Computed values

Calculations on tetragonal InCaN in P4/nmm, tetragonal (with the lattice vectors of SrInN) with hybrid DFT (HSE06) yield a calculated bandgap of 0.00 eV.